According to HISS, oxygen vacancy near the a-SiO$_{2}$/a-InGaZnO$_{4}$ interface (0.8 Å into the amorphous InGaZnO4 from interface 1, at a site bonded to 1 Ga + 1 In + 1 Si) (remark: one site in one model; a metastable level in HSE06; the glass itself may hold the carrier; the same calculation in HSE06 missed its lab check) has a thermodynamic charge-state transition energy (+1/0) measured from the valence band top of amorphous InGaZnO$_{4}$ of 3.26 eV.